Calculated properties

formula & symmetry & case & functional & result \\
\hline
BCl3 & P63/m & at 8 GPa & r²SCAN+D3(BJ) & isotropic shear modulus μ (Hill approximation) 24.43 GPa; VRH Young's modulus 63.16 GPa; C11 102.8 GPa; C12 30.75 GPa; C13 28.51 GPa \\
trigonal Fr-K-Na-Bi compound FrKNaBi & P-3m1 & cell parameters taken from FrKNaSb & r2SCAN & isotropic shear modulus μ (Hill approximation) 7.97 GPa; VRH Young's modulus 19.88 GPa; C11 29.51 GPa; C12 9.60 GPa; C13 8.43 GPa \\
orthorhombic AlIn₅P₄Sb₂ & Pmm2 & - & PET-OMat-S (machine-learned potential) & isotropic shear modulus μ (Hill approximation) 27.54 GPa; VRH Young's modulus 70.10 GPa; ν_H 0.273; Vickers hardness (empirical model) 4.158 GPa; polycrystalline longitudinal sound velocity 4.327 km s⁻¹; polycrystalline transverse sound velocity 2.418 km s⁻¹ \\
trigonal Cu-Co-Au-In compound CuCo₃Au₃In₃ & P3m1 & - & PET-OMat-S (machine-learned potential) & isotropic shear modulus μ (Hill approximation) 18.32 GPa; VRH Young's modulus 51.77 GPa; C11 135.1 GPa; C12 110.3 GPa; C13 57.55 GPa; C33 173.7 GPa \\